Computed values

1. amorphous In-Ga-O with In:Ga = 2:1, O atom (bonded to 2 In and 1 Ga; 3.47 Å from the defect) at interstitial H (charge -1; as a hydroxyl; nearest metals In at 2.8 Å, In at 2.9 Å, Ga at 2.9 Å, In at 3.0 Å and In at 3.1 Å): LAK on r2SCAN geometries (remark: such values missed their lab check; a learned potential made the glass; metals trap two of the electrons, and in HSE06 such forms are almost never as stable as charge +1; includes a lasting rearrangement of the glass) ¹⁷O quadrupolar coupling constant C_Q 2.65 MHz
2. amorphous In-Ga-O with In:Ga = 1:5, O atom (bonded to 2 In and 1 Ga; to 1 In and 2 Ga without the defect; 2.96 Å from the defect) at an O vacancy holding one H (charge +1; as H on metal; the missing O was bonded to 3 Ga; nearest metals Ga at 1.5 Å, Ga at 1.9 Å, Ga at 3.4 Å, Ga at 3.6 Å and Ga at 3.6 Å): HSE06 on r2SCAN geometries (remark: such values missed their lab check; a learned potential made the glass; includes a lasting rearrangement of the glass; the sign means little, as η is near 1) ¹⁷O quadrupolar coupling constant C_Q -3.76 MHz
3. amorphous indium gallium zinc oxide with an atomic ratio of In:Ga:Zn = 3:2:1, O atom (bonded to 4 In at 2.16 to 2.32 Å), pristine structure from quench run 8: LAK on r2SCAN geometries (remark: such values missed their lab check; a learned potential made the glass; the sign means little, as η is near 1) ¹⁷O quadrupolar coupling constant C_Q -2.61 MHz
4. amorphous In-Ga-O with In:Ga = 1:2, O atom (bonded to 2 In and 1 Ga; 3.12 Å from the defect) at an O vacancy (charge 0; the missing O was bonded to 1 In and 2 Ga; nearest metals Ga at 1.5 Å, In at 1.9 Å, Ga at 2.4 Å, In at 3.2 Å and Ga at 3.6 Å): LAK on r2SCAN geometries (remark: such values missed their lab check; a learned potential made the glass) ¹⁷O quadrupolar coupling constant C_Q 4.75 MHz
5. low-density a-InGaZnO₄ (ρ = 4.75 g/cm³), O atom (bonded to 2 Ga and 1 Zn; 2.95 Å from the defect) at an O vacancy with one H 4.1 Å away (charge +1; as H on metal; the missing O was bonded to 2 Ga and 1 Zn; the metals nearest to the vacant site are Zn at 2.0 Å, Ga at 2.5 Å, Ga at 3.3 Å, In at 3.6 Å and In at 3.7 Å): HSE06 on r2SCAN geometries (remark: such values missed their lab check; a learned potential made the glass; includes a lasting rearrangement of the glass) ¹⁷O quadrupolar coupling constant C_Q 4.80 MHz
6. amorphous indium gallium zinc oxide with an atomic ratio of In:Ga:Zn = 10:1:1, O atom (bonded to 4 In at 2.11 to 2.18 Å), pristine structure from quench run 6: r2SCAN with semicore states (remark: such values missed their lab check; a learned potential made the glass) ¹⁷O quadrupolar coupling constant C_Q 2.01 MHz